Computed values

According to mBEEF, Zr2Ge (space group I4/mcm) has a density of states within about 0.2 eV of the Fermi level of 0.460 states/eV per atom.
At the PET-OMat-S (machine-learned potential) level, PdZn2 (space group P-3m1) shows a volume of 15.2 Å³ per atom.